First-principles data

A Zn atom (with a share of the trapped electrons; neighbours O at 1.94, 1.98 and 2.46 Å; nearest metal Ga at 2.42 Å; 1.51 Å from the defect) at an O vacancy with one H 2.8 Å away (charge -1; as H on metal; the missing O was bonded to 1 Ga and 2 Zn; the metals nearest to the vacant site are Zn at 1.5 Å, Ga at 1.6 Å, Zn at 1.9 Å, Zn at 3.2 Å and Zn at 3.5 Å) in amorphous Ga-Zn mixed oxide with a molar Ga-to-Zn ratio of 1:5 was studied in r2SCAN (remark: such values missed their lab check; a learned potential made the glass; metals trap two of the electrons, and in HSE06 such forms are almost never as stable as charge +1), where its ⁶⁷Zn quadrupolar coupling constant C_Q equals 24.1 MHz and its EFG asymmetry parameter η equals 0.09. Within PBEsol on HSE06 geometries, S on Si's site next to interstitial N in diamond cubic Si (Fd-3m) (charge 0, spin 1/2, about Cs symmetry, nucleus: Si with 4 Si at 2.36 to 2.37 Å, 3.8 Å from the atom with the most spin, mean of 2 alike) (remark: the cell is far too small for this state; the isotropic part lacks core polarization) is found to have a ²⁹Si isotropic hyperfine coupling constant of -18.9 MHz and an A_dip(²⁹Si) (A∥ = A_iso + 2A_dip) of -0.81 MHz. Within LDA, HfO2:Sr,Ta (6.25 and 12.5 cat%, respectively) in the monoclinic P21/c phase (cell and ions relaxed to zero stress, single Hf26Ta4Sr2O64 SQS cell) (remark: not checked against measurements) is found to have a shortest pseudocubic lattice parameter of 5.071 angstrom, an intermediate pseudocubic lattice parameter of 5.156 angstrom and a max(apc, bpc, cpc) of 5.215 angstrom. Within r²SCAN+rVV10, an unsupported 5-cation-layer (111) slab cleaved from ferroelectric o-ZrO2 (Pca21) (polar axis along c, 4 O per surface replaced by 2 F each, per 46 Å² cell) (remark: not checked against measurements; includes the effect of the field from its faces' net charge) is found to have a slab excess energy over the bulk crystal and isolated HF and H2O at 0 K, divided by the combined area of both faces of -1.045 J m-2 and a formation energy relative to bulk monoclinic P21/c and gas-phase HF and H2O at 0 K of -263.7 meV per cation. Within r²SCAN ΔSCF on HSE06 geometries, a Ga atom (bonded to 3 N at 1.90 to 1.92 Å and 1 F at 1.98 Å; bonded to the added F; 1.2 Å into the Al0.25Ga0.75N from the interface at the Ga face (0001) of Al0.25Ga0.75N) at an O vacancy with added F (charge +1; 0.8 Å into the amorphous Al2O3 from the interface at the Ga face (0001) of Al0.25Ga0.75N) in a stack of Al2O3 on Al0.25Ga0.75N(0001) (remark: atoms' shifts narrowly missed their lab check; one small model of the interface; the glass has partly ordered) is found to have an EB(Ga 2p) − ⟨EB⟩(Ga 2p inside defect-free Al0.25Ga0.75N) of 1.05 eV. A Mg vacancy complexed with substitutional Ga on the Mg site (V_{Mg}–Ga_{Mg}) in MgO (magnesium oxide) (lowest-energy structure taken separately for each charge) was studied in HSEsol (remark: not checked against measurements), where its lowest eigenvalue of the elastic dipole tensor in charge state -1, with the Fermi level at the VBM (positive for lattice expansion) equals -0.8 eV, its P2 (principal elastic dipole components ordered P1 ≤ P2 ≤ P3, positive = expansive), q = -1, EF = E_VBM equals 0.8 eV and its largest principal value of the elastic dipole tensor in charge state -1 with the Fermi level at the VBM (positive for lattice expansion) equals 1.1 eV. Within r²SCAN+rVV10, a T-phase (P42/nmc) Hf0.5Zr0.5O2 (001) film with 6 layers of metal ions and vacuum on both sides (hkl for a 3.6 × 3.6 × 5.2 Å cell, Hf/Zr planes alternating, 2 × (O → 2 F) per face per 26 Å²) (remark: the same calculation in HSE06 missed its lab check; it may have no barrier to the lower form; only metastable; the k-mesh can miss a band edge) is found to have an IE from the bulk valence band edge (two-face mean) of 8.72 eV. Within PBEsol, the band of the rock of CH3 bonded to Ga and Mo (the lower in wavenumber of 2 such; one mode per cell) at the reacting site after the step GaMe3 → GaMe2* + Me* on bare Mo(110) (1.1 nm² cell) (remark: such values missed their lab check in r2SCAN+rVV10; the product may have lower forms) is found to have a harmonic vibrational frequency of 579 cm-1. A C atom (in C11H10Co2O5; bonded to O and Co; one of 4 alike) of the adsorbed product of the step CCTBA → CO* + C11H10Co2O5* (CCTBA dissociates at its Co-C bond) on bare TiN(100) (coverage 0.86 per nm²) was studied in r²SCAN ΔSCF on r²SCAN+rVV10 geometries (remark: not checked against measurements; the product may have lower forms), where its core-level C 1s binding-energy shift (relative to C bonded to O and Co in gaseous CCTBA, a mean over 6 such atoms, after adding the adsorbate-free surface's work function) equals -4.43 eV, its initial-state part of the C 1s shift (relative to C bonded to O and Co in gaseous CCTBA, a mean over 6 such atoms, after adding the adsorbate-free surface's work function) equals -1.73 eV and its final-state (screening) part of the C 1s shift (relative to C bonded to O and Co in gaseous CCTBA, a mean over 6 such atoms, after adding the adsorbate-free surface's work function) equals -2.70 eV. gaseous BMe2(dmae) (name: (2-dimethylaminoethoxy)dimethylborane) was studied in ωB97M-V//ωB97X-D3(BJ), where its cation ΔE_relax (neutral geometry → loosely bound fragments) equals -0.78 eV. the reaction N2H4* → 2 NH2* on Rh(111) precovered with 1.9 (MeCp) per nm² (1.57 nm² cell) was studied in rev-vdW-DF2, where its N···N distance in the TS, breaking bond equals 1.93 angstrom, its magnitude of the TS imaginary frequency with the slab atoms held fixed equals 299 cm-1, its net adsorbate charge at the transition state from Bader analysis equals -0.09 e and its ZPE correction to Ea,fwd equals -0.11 eV. Within RPBE, Al substituting for Mo at the tetragonal MoSi2(110)/N-terminated WC-type TaN(0001) coincidence interface (1 solute per 0.71 nm², 4:9 surface unit cell match, twist angle 0.1°, TaN strain 2.8% and 2.5%) (remark: the same calculation in r2SCAN missed its lab check; an idealized interface, with no sites tried inside the TaN; a lower, rearranged form isn't counted; the fracture surfaces are metastable) is found to have a ΔW_sep per solute atom (Rice-Wang), solute on the TaN fracture surface, negative for embrittlement of -1.41 eV. Within r²SCAN+rVV10, the band of the bend of NH bonded to two Si (one mode per cell) at the reacting site after the step N-H* + SiMe3(NMe2) → N-SiMe3* + HNMe2 on β-phase Si3N4 (10-10) surface with areal densities of 4.5 NH2/nm² and 4.5 NH/nm² (computational cell 1.3 nm² in area) (remark: not checked against measurements; the product may have lower forms) is found to have an IIR per cell (E ⊥ surface) of 60 km/mol. The Al knock-on in AlSb (aluminum antimonide) (F-43m, cubic) (E_recoil = 9.95 eV, single run, T = 0 K, N = 144 atoms, CN = 4 (Sb), PKA direction [-1 1 0.2], 43° off the PKA→Sb bond vector, impact parameter b = 0.6 Å to Al 4.3 Å ahead) was studied in HSE06 on r²SCAN geometries (remark: not checked against measurements), where its excess energy of the relaxed damaged cell over the undamaged cell equals 4.93 eV. Within DD-PBE0 on HSE06 geometries, substitutional Hg on the Al site (Hg_{Al}) in AlN (aluminum nitride) (charge 0, spin 1/2, about C3v symmetry, nucleus: Al with 4 N at 1.89 to 1.90 Å, 2.78 Å from the atom with the most spin) (remark: the isotropic part lacks core polarization) is found to have an isotropic hyperfine parameter a for ²⁷Al of 3.66 MHz and a ²⁷Al dipolar hyperfine coupling b (A∥ = a_iso + 2b) of 0.33 MHz. F bound to the Ni vacancy in Ni2Al3 intermetallic (P-3m1, trigonal) (fluorine with 2 Al in its first coordination shell) was studied in r2SCAN, where its lowest of the three local vibrational mode energies of F (host atoms fixed) equals 16 meV, its F vibrational energy ħω (middle of three modes, frozen host lattice) equals 32 meV and its highest vibrational mode energy ħω of F (host atoms fixed) equals 57 meV. the overall reaction Ru(PF3)5(g) + 5 (CH3)2NNH2(g) → Ru(s) + 10 HCN(g) + 5 PH3(g) + 15 HF(g) was studied in r²SCAN+rVV10//rev-vdW-DF2 (remark: this method missed its lab check, putting depositions too far uphill), where its thermodynamic driving force as ΔG of reaction at 400 °C, each gas at 1 bar equals -0.19 eV. An In atom (bonded to 6 O at 2.08 to 2.41 Å) (the higher in coupling of 2 such) in amorphous In-Zn mixed oxide with a molar In-to-Zn ratio of 2:1 (no defects, quench #7) was studied in HSE06 on r²SCAN geometries (remark: such values missed their lab check, which had only other elements; a learned potential made the glass), where its ¹¹⁵In quadrupole coupling C_Q (eQV_zz/h) equals -230 MHz. C on O's site next to F on O's site in alpha-Al2O3 (R-3c) (charge 0, spin 1/2, about C1 symmetry, nucleus: Al with 5 O at 1.88 to 2.06 Å and 1 C at 1.90 Å, 1.9 Å from the atom with the most spin) was studied in PBEsol on HSE06 geometries, where its ²⁷Al quadrupolar coupling constant equals -13.7 MHz and its spin-up minus spin-down electron count in the atom's Voronoi cell equals 0.023 electrons. the reaction CH3* → CH2* + H* on Si-terminated Mo3Si(110) precovered with 7.4 CH3 per nm² (slab area 1.35 × 10⁻¹⁴ cm² per cell) was studied in harmonic transition-state theory on RPBE//rev-vdW-DF2 (remark: the layer rearranges into a lower form than its reference; the layer has a lower arrangement that the search missed; the barrier may be too high, as the path starts above the reactants' lowest state), where its log10(k_rev/s⁻¹) at 300 °C, per site at unit coverages equals 6.5. Within r²SCAN+rVV10, the reaction Si-O + CH3OH → Si-OCH3 + H-O of one molecule with one Si-O bond in amorphous SiOCN with 11% H (modelled as Si40O40N18C10H14) (at one 1.6 Å bond picked as typical, with the attacked Si bonded to 3 O and 1 C, and the leaving O to 2 Si at an angle of 120° to the bond, at the transition state) (remark: the glass is a bond-switching model; the attacked bond doesn't fully break; a higher saddle may lie on the way) is found to have a Si–O distance for the scissile bond (attacked to departing atom) of 1.78 angstrom, a Si(attacked)–O(molecule) distance of 1.85 angstrom, a separation between the incoming molecule's O and the transferred H of 1.55 angstrom and a distance between the leaving-group oxygen and the transferring hydrogen of 1.02 angstrom. a freestanding AlN thin film with (10-10) orientation and 6 cation layers derived from the wurtzite structure (P63mc) (unpassivated slab, 3×2 in-plane supercell, 1 Y in place of Al per 92 Å², dopants in the second cation plane) was studied in PBEsol on r²SCAN+rVV10 geometries (remark: not checked against measurements), where its solution energy (taking up rock-salt YN and giving off wurtzite AlN) equals 1.653 eV per Y and its E_vac offset change vs. undoped film (dopant-side face − far face) equals -0.23 eV. The reaction O-V(NEtMe)3* → O-V(NEtMe)(NMeCHMe)* + HNEtMe (hydrogen transfer between ligands; following O-H* + V(NEtMe)4 → O-V(NEtMe)3* + HNEtMe; the grafted V is bonded to one O of the surface) on α-cristobalite SiO2(101) with 4.9 single silanols per nm² (1.63 nm² cell) was studied in HSE06-D3(BJ)//r²SCAN+rVV10 (remark: not checked against measurements), where its E_rxn to fully separated products equals 1.65 eV, its overall reaction energy to separated products, best site found equals 1.53 eV, its surface reaction energy excluding product desorption equals 0.76 eV and its desorption energy E_des (gaseous product) equals 0.89 eV. Within HSE06, the Cu interstitial complexed with substitutional Sc on the Hf site (Cu_{i}–Sc_{Hf}) in baddeleyite-type HfO2 (charge -1, spin 1/2, about C1 symmetry, nucleus: O with 4 Hf at 2.12 to 2.30 Å, 2.9 Å from the atom with the most spin) (remark: this charge is never the stable one) is found to have an isotropic part of the ¹⁷O hyperfine tensor of -14.9 MHz, an A_dip(¹⁷O) (A∥ = A_iso + 2A_dip) of -7.50 MHz, a quadrupolar coupling constant χ of oxygen-17 of -0.45 MHz, an EFG asymmetry parameter η of 0.50, a spin-up minus spin-down electron count in the atom's Voronoi cell of 0.068 electrons and a s contribution to the site's PAW-sphere spin magnetisation of 0.002 electrons. A Ga atom (neighbours O at 1.82, 1.83, 1.85 and 1.88 Å; nearest metal Zn at 2.83 Å) in amorphous Ga-Zn oxide (Ga:Zn = 1:1) (defect-free, quenched sample 7) was studied in LAK ΔSCF on r²SCAN geometries (remark: not checked against measurements; a learned potential made the glass), where its Ga 2p chemical shift in binding energy, referenced to the average of all Ga sites in the defect-free film equals 0.04 eV. Pca2₁ Hf0.5Zr0.5O2 with Ca on 6.25% and Ta on 12.5% of the cation sites (fully relaxed (zero stress), one Hf13Zr13Ta4Ca2O64 SQS realization, single ferroelectric domain, Voigt axes 1 ∥ long lattice vector and 3 ∥ P counted from fluorite) was studied in HSE06 (remark: not checked against measurements), where its piezoelectric tensor component d33 equals -2.3 pm/V, its piezoelectric tensor component d31 equals -6.1 pm/V, its piezoelectric tensor component d32 equals -1.7 pm/V, its piezoelectric tensor component d15 equals -3.8 pm/V, its piezoelectric tensor component d24 equals 8.2 pm/V and its film piezoelectric modulus d33,f under substrate clamping, along c equals -4.32 pm/V. the initial complex formed between GeCl(OH)3 and H2O in the gas phase before protolytic cleavage to Ge(OH)4 and HCl (spin-zero state) was studied in r²SCAN-D4//ωB97X-D3(BJ) (remark: not checked against measurements), where its ΔH_298 with respect to the isolated reactants equals -34.2 kJ/mol. Within HSE06, F on O's site next to N on O's site in ZrSiO4 (I41/amd) (charge -1, spin 1/2, about Cs symmetry, nucleus: O with 1 Si at 1.63 Å and 2 Zr at 2.18 to 2.32 Å, 2.32 Å from the atom with the most spin) (remark: this charge is never the stable one) is found to have an oxygen-17 hyperfine interaction tensor eigenvalue closest to zero of -0.01 MHz, an oxygen-17 hyperfine interaction tensor eigenvalue with the middle absolute value of 2.23 MHz, a largest-magnitude principal value of the ¹⁷O hyperfine tensor of 2.35 MHz and a core spin-polarisation contribution to A_iso(¹⁷O) of 0.01 MHz. A C atom (bonded to H, 2 C and Pt; one of 3 alike) of intact adsorbed Pt(MeCp)Me3 on Ir(111)-(2×2)-O (θ = 1/4, fcc sites) (surface coverage 0.98 nm⁻²) was studied in r²SCAN ΔSCF on r²SCAN+rVV10 geometries (remark: not checked against measurements), where its core-level C 1s binding-energy shift (relative to C bonded to H, 2 C and Pt in gaseous Pt(MeCp)Me3, a mean over 3 such atoms, after adding the adsorbate-free surface's work function) equals 0.12 eV, its initial-state part of the C 1s shift (relative to C bonded to H, 2 C and Pt in gaseous Pt(MeCp)Me3, a mean over 3 such atoms, after adding the adsorbate-free surface's work function) equals 1.89 eV and its final-state (screening) part of the C 1s shift (relative to C bonded to H, 2 C and Pt in gaseous Pt(MeCp)Me3, a mean over 3 such atoms, after adding the adsorbate-free surface's work function) equals -1.77 eV. near-interface H interstitial in HfO2/Ge(001) (d = 7.0 Å into Ge from interface 1, upper HfO2/Ge(001) face, 2-fold Ge coordination for q = +1, 1-fold for q = -1) was studied in HISS (remark: one site in one model; the same calculation in HSE06 missed its lab check), where its Hubbard U of the defect level, U_eff, with q = 0 as the middle charge state equals -0.26 eV. B on N's site next to a vacancy of N in h-BN (P63/mmc) (at the measured lattice, charge 0, spin 1/2, about Cs symmetry, nucleus: B with 2 N at 1.43 to 1.46 Å, 3.56 Å from the atom with the most spin) was studied in HSE06 (remark: in a test radical the isotropic part was over 25% off the all-electron value), where its smallest-magnitude principal value of the ¹¹B hyperfine tensor equals -5.09 MHz, its boron-11 HFC principal value (second largest in magnitude) equals -7.89 MHz, its boron-11 HFC principal value (largest in magnitude) equals -9.19 MHz and its part of the ¹¹B hyperfine constant a_iso due to core-electron spin polarization equals -1.16 MHz. magnesium and tungsten co-doped GaN, rocksalt phase, at 25% and 8.33% of the cation sites, respectively (cell and ions relaxed to zero stress, single Ga32Mg12W4N48 SQS cell) was studied in r2SCAN (remark: not checked against measurements), where its a-axis length equals 4.274 angstrom.